rev-vdW-DF2 run on In2BaTe2Se2 [C2] (remark: doubtful: it includes the strain energy of another functional's geometry) finished: BaIn2Te4–BaIn2Se4 mixing energy (I422 endmembers as reference) = 12.41 meV/atom